- CsIn2NpCl6 in R3: r2SCAN+rVV10 V/N 33.7 A^3/atom
- AgNa2PuSb2 in Pmc21, No. 26, 121Sb Mössbauer spectroscopy: r2SCAN+rVV10 average Mössbauer isomer shift (IS) referenced to InSb 1.14 mm/s
- Ta2FeRh9 in P4/mmm: r2SCAN incompressibility 269 GPa
- BrP7Sr2 in P21/m, No. 11: r2SCAN distance to the convex hull 7 meV per atom, cohesive energy 3.72 eV/atom, ρ_calc 3.25 g/cm^3